First-principles data

multilayer WS2 with 8 layers in the AbA-BcB-CaC-AbA-BcB-CaC-AbA-BcB configuration, sites lettered from the bottom, anions in capitals by rev-vdW-DF2 with spin-orbit coupling (remark: not checked against measurements) => share of the conduction band minimum on layer 3 from the bottom 21 %, share of the conduction band minimum on layer 4 from the bottom 7 %, share of the conduction band minimum on layer 5 from the bottom 2 %, share of the conduction band minimum on layer 6 from the bottom 0.00 %, share of the conduction band minimum on layer 7 from the bottom 0.00 %, share of the conduction band minimum on layer 8 from the bottom 0.00 %
8-layer stack of H-MoTe2 in AbA BcB CaC AbA BcB CaC AbA BcB stacking, sites lettered from the bottom, anions in capitals by r2SCAN+rVV10 (remark: not checked against measurements) => share of the conduction band minimum on layer 3 from the bottom 22 %, share of the conduction band minimum on layer 4 from the bottom 7 %, share of the conduction band minimum on layer 5 from the bottom 2 %, share of the conduction band minimum on layer 6 from the bottom 0.00 %, share of the conduction band minimum on layer 7 from the bottom 0.00 %, share of the conduction band minimum on layer 8 from the bottom 0.00 %
multilayer WSe2 with 8 layers in the AbA-BcB-CaC-AbA-BcB-CaC-AbA-BcB configuration, sites lettered from the bottom, anions in capitals by HSE06 on r2SCAN+rVV10 geometries (remark: not checked against measurements) => share of the conduction band minimum on layer 3 from the bottom 27 %, share of the conduction band minimum on layer 4 from the bottom 12 %, share of the conduction band minimum on layer 5 from the bottom 4 %, share of the conduction band minimum on layer 6 from the bottom 1 %, share of the conduction band minimum on layer 7 from the bottom 0.00 %, share of the conduction band minimum on layer 8 from the bottom 0.00 %
multilayer MoSe2 with 8 layers in the AbA-BcB-CaC-AbA-BcB-CaC-AbA-BcB configuration, sites lettered from the bottom, anions in capitals by rev-vdW-DF2 with spin-orbit coupling (remark: not checked against measurements) => share of the conduction band minimum on layer 3 from the bottom 24 %, share of the conduction band minimum on layer 4 from the bottom 9 %, share of the conduction band minimum on layer 5 from the bottom 2 %, share of the conduction band minimum on layer 6 from the bottom 0.00 %, share of the conduction band minimum on layer 7 from the bottom 0.00 %, share of the conduction band minimum on layer 8 from the bottom 0.00 %